Computed values

- ordered Hf₀.₂₅Zr₀.₇₅S₂ (Cm): HSE06+D3(BJ) calculated electronic band gap 1.76 eV
- W3MoN4 (Pmn21), neutral Mo vacancy, 32-atom cell: DFT-r2SCAN average DOS within approximately ±0.4 eV of the Fermi level 0.438 states/eV per atom